Calculated properties

With r2SCAN+rVV10, we obtain for BiGa₂P in I4̄2d a lattice thermal conductivity in its best direction at 300 K by the Boltzmann equation in r2SCAN of 13.10 W/(m K) and a rise in the lattice thermal conductivity in r2SCAN with dispersion forces at 300 K with one isotope of each element of 1.22 %. With DFT-r2SCAN, we obtain for Ag2SiS3 in P21/c a volume of 21.5 Å³/atom.